calcite CaCO3 in R-3c (at 300 K) was studied in r²SCAN, where its median free path (heat carriers) equals 5.4 nm and its median lifetime (heat carriers) equals 1.8 ps.

Ba6IrO2 in C2/m was studied in r2SCAN+rVV10, where its states at the Fermi level equals 0.44 per eV per atom.